Computed values

monoclinic HfO2, (La_{Hf} + C_{O}) complex, 3-coordinate O site, mean O–Hf bond length 2.08 Å, spin-only moments 0 μB (charge +3) and 1 μB (charge +2) by HSE06 (remark: it has rearranged away from the named sites; such barriers missed their lab check, and real ones can be far lower) => Marcus activation energy for electron capture by the defect in charge state +3 0.28 eV
diamond-cubic Ge, (V_{Ge} + P_{Ge}) complex, overall spin moment 1 μB when the defect charge is -2, 0 μB when it is -3 by HISS (remark: other motions may carry the capture; the carrier moves to other atoms on the way, and a lower barrier may exist; such barriers missed their lab check, and real ones can be far lower) => Marcus barrier for hole capture in charge state -3 1.00 eV
sapphire (Al2O3), (H_{i} + C_{O}) complex, total magnetic moment 0 μB for q = +3 and 1 μB for q = +2, metastable configuration at q = +2 by HSE06 (remark: it has rearranged away from the named sites; one charge is never the lowest (negative U); the carrier changes its orbital on the way; one vibration describes it poorly; such barriers missed their lab check, and real ones can be far lower) => Marcus activation energy for electron capture by the defect in charge state +3 0.21 eV, classical barrier for hole capture at charge state +2 (configuration-coordinate diagram) 0.02 eV, Marcus barrier for hole capture in charge state +2 0.04 eV
diamond cubic Si in #227, (N_{i} + C_{Si}) complex, overall spin moment 0 μB when the defect charge is +1, 1 μB when it is 0 by DD-r2SCAN (remark: the carrier changes its orbital on the way; such barriers missed their lab check, and real ones can be far lower) => Marcus barrier for hole capture in charge state 0 0.03 eV
alpha-quartz O2Si in #154, (V_{O} + V_{O}) complex, total magnetic moment 1 μB for q = +1 and 0 μB for q = 0, metastable configuration at q = +1 by r2SCAN (remark: one charge is never the lowest (negative U); the carrier changes its orbital on the way; from an extrapolated curve; such barriers missed their lab check, and real ones can be far lower) => Marcus activation energy for electron capture by the defect in charge state +1 1.95 eV, classical barrier for hole capture at charge state 0 (configuration-coordinate diagram) 0.12 eV, Marcus barrier for hole capture in charge state 0 0.15 eV
antiferrodistortive O3SrTi, Mo_{Ti}, overall spin moment 1 μB when the defect charge is +1, 2 μB when it is 0 by r2SCAN (remark: the carrier changes its orbital on the way; depends on the cell's size; may include a distortion of the host itself; from an extrapolated curve; such barriers missed their lab check, and real ones can be far lower) => Marcus activation energy for electron capture by the defect in charge state +1 0.07 eV, classical barrier for hole capture at charge state 0 (configuration-coordinate diagram) 0.89 eV, Marcus barrier for hole capture in charge state 0 0.97 eV
zinc-blende InP in F-43m, Cu on In's site, net spin 2 μB at charge 0 and 1 μB at charge -1 by r2SCAN (remark: such barriers missed their lab check, and real ones can be far lower) => Marcus activation energy for electron capture by the defect in charge state 0 1.99 eV, Marcus barrier for hole capture in charge state -1 0.10 eV
wurtzite AlN in P63mc, Ca on Al's site next to a vacancy of Al, net spin 1 μB at charge +1 and 0 μB at charge 0 by DD-r2SCAN (remark: the same atoms are lower as another defect; other motions may carry the capture; the carrier moves to other atoms on the way, and a lower barrier may exist; such barriers missed their lab check, and real ones can be far lower) => Marcus barrier for hole capture in charge state 0 0.36 eV
bixbyite In2O3, Zn_{In}, In site surrounded by 6 O atoms averaging 2.19 Å away, m_tot(q = 0) = 1 μB, m_tot(q = -1) = 0 μB, q = 0 not in its ground-state configuration by HSE06 (remark: the same atoms are lower as another defect; the host also self-traps holes; such barriers missed their lab check, and real ones can be far lower) => Marcus barrier for hole capture in charge state -1 0.00 eV
zinc-blende GeSi in #216, (V_{Ge} + V_{Ge}) complex, ordered-alloy cell, N↑ − N↓ equivalent to 0 μB with defect charge 0 and 1 μB with defect charge -1 by HSE06 (remark: the same atoms are lower as another defect; the spin is unsure; may be a broken-symmetry spin state; other motions may carry the capture; such barriers missed their lab check, and real ones can be far lower) => Marcus activation energy for electron capture by the defect in charge state 0 0.42 eV
anatase O2Ti, Fe_{Ti}, overall spin moment 3 μB when the defect charge is +1, 4 μB when it is 0 by HISS (remark: the same atoms are lower as another defect; such barriers missed their lab check, and real ones can be far lower) => Marcus activation energy for electron capture by the defect in charge state +1 1.26 eV
4H-CSi in #186, (V_{Si} + B_{C}) complex, hexagonal (h) Si site and quasicubic (k) C site, spin moment 1 μB (q = 0) and 2 μB (q = -1), metastable at q = 0 by HSE06 (remark: the same atoms are lower as another defect; may be a broken-symmetry spin state; such barriers missed their lab check, and real ones can be far lower) => Marcus barrier for hole capture in charge state -1 0.61 eV
β-N4Si3, (V_{N} + C_{Si}) complex, 3-coordinate N site, mean N–Si bond length 1.73 Å, spin-only moments 0 μB (charge +3) and 1 μB (charge +2) by HISS (remark: one charge is never the lowest (negative U); the carrier changes its orbital on the way; such barriers missed their lab check, and real ones can be far lower) => Marcus activation energy for electron capture by the defect in charge state +3 0.99 eV, classical barrier for hole capture at charge state +2 (configuration-coordinate diagram) 0.01 eV, Marcus barrier for hole capture in charge state +2 0.00 eV
hexagonal La2O3 in #164, Sb_{La}, total magnetic moment 1 μB for q = -1 and 0 μB for q = -2, metastable configuration at q = -1 by HISS (remark: one charge is never the lowest (negative U); the host also self-traps holes; such barriers missed their lab check, and real ones can be far lower) => Marcus barrier for hole capture in charge state -2 1.62 eV
zinc-blende AsGa, O_{As}, overall spin moment 1 μB when the defect charge is 0, 0 μB when it is -1 by DD-r2SCAN (remark: one charge is never the lowest (negative U); one vibration describes it poorly; the carrier changes its orbital on the way; from an extrapolated curve; such barriers missed their lab check, and real ones can be far lower) => Marcus activation energy for electron capture by the defect in charge state 0 0.03 eV, classical barrier for hole capture at charge state -1 (configuration-coordinate diagram) 0.00 eV, Marcus barrier for hole capture in charge state -1 0.01 eV
zinc-blende GaP in #216, P_{i}, overall spin moment 1 μB when the defect charge is 0, 0 μB when it is -1 by DD-r2SCAN (remark: other motions may carry the capture; such barriers missed their lab check, and real ones can be far lower) => Marcus activation energy for electron capture by the defect in charge state 0 0.48 eV, Marcus barrier for hole capture in charge state -1 0.83 eV